{"compound": "Li5CuO4", "space_group": "C2/m", "method": "SevenNet-0 (machine-learned potential)", "lowest zone-center optical phonon frequency (negative if imaginary) [cm-1]": 194.5}
{"compound": "IrPt4Pd3", "space_group": "I4/mmm", "method": "PET-OMat-S (machine-learned potential)", "lowest zone-center optical phonon frequency (negative if imaginary) [cm-1]": 75.88}
{"compound": "NiIn2", "space_group": "Fddd", "method": "PET-OMat-S (machine-learned potential)", "lowest zone-center optical phonon frequency (negative if imaginary) [cm-1]": 48.46}
{"compound": "NaSnF2Br", "space_group": "P21/m", "method": "PET-MAD-S 1.6 (machine-learned potential)", "lowest zone-center optical phonon frequency (negative if imaginary) [cm-1]": 32.75}
{"compound": "AlRh8", "space_group": "I4/mmm, #139", "method": "PET-OMAD-S (machine-learned potential)", "lowest zone-center optical phonon frequency (negative if imaginary) [cm-1]": 137.9}
{"compound": "Mo2TaTi", "space_group": "Cmcm, #63", "method": "PET-OMAD-S (machine-learned potential)", "lowest zone-center optical phonon frequency (negative if imaginary) [cm-1]": 121.3}
{"compound": "Zn5SSe2Te2", "space_group": "Cm, #8", "method": "PET-OMat-S (machine-learned potential)", "lowest zone-center optical phonon frequency (negative if imaginary) [cm-1]": 45.83}
{"compound": "Al2CS", "space_group": "I-42d, #122", "method": "GGA-PBEsol", "lowest zone-center optical phonon frequency (negative if imaginary) [cm-1]": 183.6}
{"compound": "Al5Cu4Co", "space_group": "C2/m, #12", "method": "SevenNet-0 (machine-learned potential)", "lowest zone-center optical phonon frequency (negative if imaginary) [cm-1]": 71.92}
{"compound": "YFrO2", "space_group": "P63/mmc, #194", "method": "PET-MAD-S 1.6 (machine-learned potential)", "lowest zone-center optical phonon frequency (negative if imaginary) [cm-1]": 25.09}
{"compound": "Co2CuSrF8", "space_group": "Cmmm, #65", "method": "GGA-PBEsol", "lowest zone-center optical phonon frequency (negative if imaginary) [cm-1]": 20.02}
{"compound": "HgCd4S4Te", "space_group": "Imm2, #44", "method": "GGA-PBEsol", "lowest zone-center optical phonon frequency (negative if imaginary) [cm-1]": 27.39}